Computed values

Ga5AlN6 (space group P3m1) | GLLB-SC | harmonic mean of the directional hole effective masses: 0.570 m0
MgZn5O6 (space group P3m1), -1% (0001) biaxial strain | PBE+D3 (remark: doubtful: the differences between the cells may be largely numerical noise or rounding) | harmonic mean of the directional hole effective masses: 0.675 m0